DFT results

A surface Hf atom (bonded to 4 F and 4 O; 2.2 Å below the adsorbate-free surface's top heavy atom) beside intact adsorbed EtCOOH on fluorinated (-111) face of monoclinic-phase HfO2 carrying 18.3 fluorine atoms per square nanometer (coverage 0.76 per nm²) was studied in r2SCAN ΔSCF on r2SCAN+rVV10 geometries (remark: its lab check passed, but had no case like this; the surface is metastable, as it has a lower form; a bond of the surface opens; less sure for a transition metal in a compound), where its XPS chemical shift of Hf 4f7/2 from the substrate component equals 0.93 eV, its initial-state Hf 4f7/2 chemical shift referenced to the substrate signal equals 0.60 eV and its final-state (screening) contribution to the Hf 4f7/2 binding energy shift from the substrate line equals 0.33 eV.